Calculated properties

Within DFT-HSE06, monoclinic Ba₂SrUO₆ (space group P2₁/c) is found to have a theoretical bandgap of 4.17 eV.